{"compound": "gaseous Ir4F20", "system": "from the crystal with space group P21/c, 2 formula units per primitive cell, hypothetical packing copied from the Rh analogue", "method": "r²SCAN on an unrelaxed geometry taken from a crystal", "energy of the broken-symmetry S = 2 state relative to the S = 4 state [kJ/mol]": 0.0, "energy of the broken-symmetry S = 0 state relative to the S = 4 state [kJ/mol]": 1.0, "energy of the broken-symmetry S = 1 state relative to the S = 4 state [kJ/mol]": 26.0, "energy of the S = 0 state relative to the S = 4 state [kJ/mol]": 276, "energy of the S = 6 state relative to the S = 4 state [kJ/mol]": 438}